monoclinic hafnium(IV) oxide (P2_1/c), N interstitial, total magnetic moment 1 μB for q = -2 and 0 μB for q = -3 by r²SCAN + one-dimensional multiphonon theory with HSE06 coupling (remark: one charge is never the lowest (negative U); the same atoms are lower as another defect; the carrier changes its orbital on the way; depends on where the coupling is taken; such values missed their lab check badly, and real capture can be far faster) → direct NMP electron capture cross section, 300 K, charge state -2 5.4e-23 cm²